[r2SCAN] ScHf6N8 (Fm-3m), neutral N vacancy (5-fold site), 60-atom cell, from the pure elements (remark: doubtful): formation energy E_f = 3.69 eV
[PBEsol] Na2LiIrCl6 (sodium lithium iridium chloride) (#146), neutral V_Cl center (site 1 of 2), 40-atom supercell, referenced to the pure elements: formation energy E_f = 2.92 eV
[TM] SrMg2InGe (strontium magnesium indium germanide) (#107), neutral Mg_In center, 25-atom supercell, referenced to the pure elements (remark: doubtful: it includes the strain energy of another functional's geometry): formation energy E_f = 0.57 eV
[OFR2] Ag2RhCl6 (silver rhodium chloride) (#148), neutral O_i center, 36-atom supercell, referenced to the pure elements (remark: doubtful: it includes the strain energy of another functional's geometry): formation energy E_f = 2.03 eV
[MACE-MPA-0 (machine-learned potential)] Y4AlSe2 (yttrium aluminum selenide) (#11), neutral V_Al center, 28-atom supercell, referenced to the pure elements: formation energy E_f = 1.58 eV
[AM05] CaIn2PbCl6 (R3), neutral In interstitial, 30-atom cell, from the pure elements (remark: doubtful: it includes the strain energy of another functional's geometry): formation energy E_f = 1.49 eV
[r2SCAN] Pt3PdSe8, neutral Se vacancy (next to 1 Pd and 2 Pt) in a sheet, 48-atom cell, from the pure elements: formation energy E_f = 1.85 eV
[AM05] V2MoB6 (vanadium molybdenum boride) (#191), neutral v_Mo center, 54-atom supercell, referenced to the pure elements (remark: doubtful: it includes the strain energy of another functional's geometry): formation energy E_f = 1.30 eV
[rVV10] MoVS3Se (Pmm2), neutral V vacancy (next to 2 S and 4 Se), 24-atom cell, from the pure elements: formation energy E_f = 4.32 eV
[LDA] RbLiAg2Br4 (rubidium lithium silver bromide) (#23), neutral V_Ag center, 32-atom supercell, referenced to the pure elements (remark: doubtful: it includes the strain energy of another functional's geometry): formation energy E_f = 0.62 eV
[PBEsol] Mg2NiCu3 intermetallic (#166), neutral V_Mg center, 24-atom supercell, referenced to the pure elements: formation energy E_f = 1.95 eV
[r²SCAN+rVV10] Rb2ThCl2I4 (#12), neutral O_i center, 36-atom supercell, referenced to the pure elements (remark: doubtful: it includes the strain energy of another functional's geometry): formation energy E_f = -0.98 eV
[PET-MAD-S 1.6 (machine-learned potential)] Al3N2As (#156), neutral V_As center (site 2 of 2), 48-atom supercell, referenced to the pure elements: formation energy E_f = -0.13 eV
[r²SCAN+D4] Al4P3As (#25), neutral V_As center, 32-atom supercell, referenced to the pure elements (remark: doubtful: it includes the strain energy of another functional's geometry): formation energy E_f = 4.43 eV
[HSE06] Sc4AgZn2Al intermetallic (#166), neutral Sc_Al center, 32-atom supercell, referenced to the pure elements (remark: doubtful: it includes the strain energy of another functional's geometry): formation energy E_f = 1.99 eV
[r2SCAN] YScCu2O2Se2 (#99), neutral Cu_Se center (site 2 of 2), 32-atom supercell, referenced to the pure elements: formation energy E_f = 3.72 eV
[r2SCAN] In2Ga3PAs4 (#8), neutral V_Ga center (next to 2 As and 2 P), 30-atom supercell, referenced to the pure elements (remark: doubtful): formation energy E_f = 3.95 eV
[vdW-DF] LiZn2AlO4 (lithium zinc aluminum oxide) (#121), neutral Li_Al center, 40-atom supercell, referenced to the pure elements (remark: doubtful: it includes the strain energy of another functional's geometry): formation energy E_f = 6.99 eV
[HSE06] CdHg6ZnS8 (cadmium mercury zinc sulfide) (#111), neutral Zn_Hg center (site 3 of 3), 32-atom supercell, referenced to the pure elements (remark: doubtful: it includes the strain energy of another functional's geometry): formation energy E_f = -1.26 eV
[PET-MAD-S 1.6 (machine-learned potential)] In7P5Sb2 (#1), neutral P_Sb center (site 1 of 2), 28-atom supercell, referenced to the pure elements: formation energy E_f = -0.31 eV
[PET-OMat-S (machine-learned potential)] PdCu2In intermetallic (#123), neutral Cu_Pd center, 32-atom supercell, referenced to the pure elements: formation energy E_f = 0.97 eV
[PBEsol] Cd3HgSe3Te (#156), neutral Se_Te center, 32-atom supercell, referenced to the pure elements: formation energy E_f = -0.27 eV
[PBEsol] CoPdSi (cobalt palladium silicide) (#129), neutral Si_Pd center, 24-atom supercell, referenced to the pure elements: formation energy E_f = 1.12 eV
[SevenNet-0 (machine-learned potential)] filled β-Mn-type Mo3Ni2N, neutral V_Ni center, 24-atom supercell, referenced to the pure elements: formation energy E_f = 1.72 eV